## Sc solute at the (10-12)[1-210] symmetrical tilt grain boundary in hcp Ru, Γ = 1/0.69 atoms/nm²
r2SCAN meta-GGA results
remark: not checked against measurements
segregation energy to the free surface, referenced to a substitutional solute in bulk Ru, most favourable site on either fracture surface (negative favours segregation): -2.02 eV